* VPtSe4 (P-3m1, No. 164): r2SCAN+rVV10 DOS near E$_F$ (about ±0.2 eV) 0.433 states/eV per atom, near-E$_F$ spin polarization 73.79 %, largest local spin magnetic moment μ$_{spin}$ 1.621 μB
* IrPtCu6 (P-6m2): r2SCAN+rVV10 DOS near E$_F$ (about ±0.2 eV) 0.555 states/eV per atom
* ordered Ta$_{0.75}$Nb$_{0.25}$C (Cmmm, #65), +3% biaxial strain in (001), no Poisson relaxation: PBEsol DOS near E$_F$ (about ±0.2 eV) 0.352 states/eV per atom, strain-induced change in total energy 44.80 meV atom⁻¹, average in-plane normal stress (+ tensile, − compressive) 21.08 GPa
* NbC (P-6m2, #187): PBE DOS near E$_F$ (about ±0.2 eV) 0.797 states/eV per atom, avg. Fermi velocity v$_F$ 3.738 10⁵ m/s
* HfZrN2 (P4/mmm): r2SCAN+rVV10 DOS near E$_F$ (about ±0.2 eV) 0.303 states/eV per atom, avg. Fermi velocity v$_F$ 10.30 10⁵ m/s
* Hf$_2$CN (P4/mmm, #123): PBE DOS near E$_F$ (about ±0.2 eV) 0.219 states/eV per atom, avg. Fermi velocity v$_F$ 9.052 10⁵ m/s
* WMoO$_5$ (I4mm, #107): LAK DOS near E$_F$ (about ±0.2 eV) 0.414 states/eV per atom
* BiRuO$_3$ (R3c, #161), under uniaxial strain of -1.2% in the [0001] direction: TPSS DOS near E$_F$ (about ±0.2 eV) 0.616 states/eV per atom
* fcc Ru: r²SCAN DOS near E$_F$ (about ±0.2 eV) 1.040 states/eV per atom, avg. Fermi velocity v$_F$ 7.088 10⁵ m/s, shear modulus (VRH average) 194.8 GPa, E$_{VRH}$ 488.7 GPa, elastic constant C$_{11}$ 502.2 GPa, elastic constant C$_{12}$ 246.4 GPa; vs observed: Ru (P63/mmc): shear modulus 172.6 GPa, Young's modulus 411.88 GPa
* Ti$_2$HgC$_2$ (P4mm, #99): r²SCAN DOS near E$_F$ (about ±0.2 eV) 0.258 states/eV per atom
* HfNb$_2$CN$_2$ (I4mm, #107), with the lattice vectors of HfZr$_2$CN$_2$: PBE DOS near E$_F$ (about ±0.2 eV) 0.344 states/eV per atom, isotropically averaged Drude plasma energy 6.646 eV, basal-plane Drude plasma energy ħω_p 8.059 eV, Drude plasma energy ħω_p along the c axis 1.623 eV, ρ × λ (directional average) 8.763 10⁻¹⁶ Ω m², ρ$_{0λ}$ within the basal plane 5.987 10⁻¹⁶ Ω m²
* ZrAl (P4/mmm, #123), under uniaxial strain of -0.8% in the [001] direction: LDA DOS near E$_F$ (about ±0.2 eV) 0.747 states/eV per atom, avg. Fermi velocity v$_F$ 4.929 10⁵ m/s, strain-induced change in total energy 0.449 meV atom⁻¹, uniaxial stress (+ tensile, − compressive) -1.011 GPa